r2SCAN+D3(BJ) predicts that CaAg2GeS4 in I222 (uniaxially strained by +1.5% along [100]) has an E_strained − E_unstrained of 0.815 meV per atom and a uniaxial tensile stress (negative in compression) of 0.803 GPa.
r2SCAN meta-GGA predicts that Mo3Sb in Pm-3n has a ρ of 10.32 g/cm^3, an average nearest-neighbor distance ⟨d_NN⟩ of 2.620 Å, a lattice parameter along the a axis of 5.090 Å and an average distance from the Sb site to its 12 nearest neighbors of 2.845 Å.
DFT (PBEsol) gives MgLu2HfO6 in R-3 (remark: without LO-TO splitting) a maximum zone-center phonon frequency (no LO-TO splitting) of 665 cm-1.
TASK gives Al2TeSe4 in I4/m an electron effective mass m* of 0.70 m_e.
r2SCAN meta-GGA predicts that VMo in Pm-3m has a ρ of 8.508 g/cm^3, an average nearest-neighbor distance ⟨d_NN⟩ of 2.651 Å, a mean nearest-neighbour (NN) distance of molybdenum for a coordination number of 8 of 2.651 Å and a mean nearest-neighbour (NN) distance of vanadium for a coordination number of 8 of 2.651 Å.
HISS gives LiSr2LaSe4 in P2/m a cell volume per atom of 29 Å3/atom.
r2SCAN meta-GGA gives MoAl2 in Cmmm a density of states within about 0.2 eV of the Fermi energy of 0.670 states/eV per atom, an orientationally averaged unscreened plasma frequency of 3.449 eV and a (ρλ)_avg over directions of 15.48 10⁻¹⁶ Ω m².
r2SCAN+rVV10 predicts that Sc2Rh2Zn in Immm has a density of states within about 0.2 eV of the Fermi energy of 0.499 states/eV per atom.